{"formula": "ordered In₀.₅Ga₀.₅As", "case": "primary knock-on indium atom, CuAu-ordered zinc-blende lattice, recoiling atom coordinated by 4 As, 144-atom supercell at 0 K, launched along [0.59 -0.24 1] (47° from the nearest bonded neighbour), 1.1 Å impact parameter on the As atom 4.7 Å ahead", "xc": "r2SCAN molecular dynamics", "remark": "not checked against measurements; from the kinematics of one head-on collision with a free atom", "minimum hydrogen ion kinetic energy to reach the recoil threshold for any stable defect [eV]": 362, "minimum helium ion kinetic energy to reach the recoil threshold for any stable defect [eV]": 96.0, "minimum boron ion kinetic energy to reach the recoil threshold for any stable defect [eV]": 39.7, "minimum fluorine ion kinetic energy to reach the recoil threshold for any stable defect [eV]": 25.7, "minimum argon ion kinetic energy to reach the recoil threshold for any stable defect [eV]": 16.3, "minimum arsenic ion kinetic energy to reach the recoil threshold for any stable defect [eV]": 13.1}